{"compound": "Au6In2Sn", "space_group": "C2/m", "method": "BEEF-vdW", "volume [Å³/atom]": 21.2}